Simulation summary

HSE06 predicts that orthorhombic ordered W1.5Mo0.5Ru (No. 65) has a formation energy of 0.2 eV per atom.

HSEsol gives orthorhombic MoCu5 (No. 65) a volume of 12 Å³ per atom.